DFT results

| Crystal | Case | Method | Remark | Total infrared stretching intensity before the reaction step, polarised perpendicular to the surface [km/mol] |
|---|---|---|---|---|
| β-phase Si3N4 (0001) surface with areal densities of 6.0 NH2/nm² and 6.0 NH/nm² | those unreacted N-H bonds that were held in place (22 per cell) around the step N-H* + SiMe3Cl → N-SiMe2Cl* + CH4, 1.5 nm² cell | finite-field PBEsol | not checked against measurements; each bond is taken as a local mode | 222 |